First-principles data

Crystal & Symmetry & Method & Remark & Formation enthalpy (from solid V and I₂ gas) [eV per atom] \\
\hline
CdI2-type vanadium diiodide & P$\bar{3}$m1 & r2SCAN+rVV10//rev-vdW-DF2 & not checked against measurements; open d shells are described poorly without a U & -1.13 \\